Calculated properties

* stishovite (silica) (P42/mnm, #136): r²SCAN r2SCAN high-frequency relative permittivity 3.26; vs experiment: SiO2 (phase not stated): electronic permittivity 2.37
* trigonal Li4TeI2 (P-3m1, #164): r²SCAN r2SCAN high-frequency relative permittivity 3.75
* KNa4Cl5 (R-3m): r²SCAN r2SCAN high-frequency relative permittivity 2.39
* orthorhombic BiAgSCl2 (Cmcm, #63): r²SCAN r2SCAN high-frequency relative permittivity 6.58
* cubic TiBeCs2O4 (F-43m, #216): r²SCAN r2SCAN high-frequency relative permittivity 3.54
* triclinic Sn3Tl2O7 (P-1, #2): r²SCAN r2SCAN high-frequency relative permittivity 4.08
* LiBiO2 (Ibam): r²SCAN r2SCAN high-frequency relative permittivity 4.96
* CsRbNiF6 (F-43m): r²SCAN r2SCAN high-frequency relative permittivity 2.24
* BiAsO4 (P21/c): r²SCAN r2SCAN high-frequency relative permittivity 4.55
* hexagonal Be3SrO4 (P-62c, #190): r²SCAN r2SCAN high-frequency relative permittivity 2.98
* tetragonal ZnS3 (P-421m, #113): r²SCAN r2SCAN high-frequency relative permittivity 4.11
* orthorhombic TiGa2O5 (Cmcm, #63): r²SCAN r2SCAN high-frequency relative permittivity 4.39
* rhombohedral ordered Na0.2Li0.8Cl (R-3m, #166): r²SCAN r2SCAN high-frequency relative permittivity 2.73
* BaSi7N10 (Pc): r²SCAN r2SCAN high-frequency relative permittivity 4.08
* orthorhombic lithium orthovanadate (Pmn21, #31): r²SCAN r2SCAN high-frequency relative permittivity 3.06
* LiAgO (I4/mmm): r²SCAN r2SCAN high-frequency relative permittivity 5.14
* orthorhombic LiRbO (Pnma, #62): r²SCAN r2SCAN high-frequency relative permittivity 2.95
* trigonal Mg2BaI6 (P-31m, #162): r²SCAN r2SCAN high-frequency relative permittivity 3.61
* SrHfO3 (Pnma): r²SCAN r2SCAN high-frequency relative permittivity 4.08
* kaolinite (Al2Si2O9H4): r²SCAN r2SCAN high-frequency relative permittivity 2.47
* orthorhombic VCuK2Se4 (Fddd, #70): r²SCAN r2SCAN high-frequency relative permittivity 5.73
* monoclinic BiTlO2 (P21/m, #11): r²SCAN r2SCAN high-frequency relative permittivity 6.13
* trigonal boron nitride (P3112, #151): r²SCAN r2SCAN high-frequency relative permittivity 3.81; vs experiment: BN (cubic): electronic permittivity 4.5 (polycrystal, 298 K, hot-pressed compact of crystallites, infrared reflectivity oscillator analysis)
* RbMoO2(AsO4) (Fddd): r²SCAN r2SCAN high-frequency relative permittivity 3.15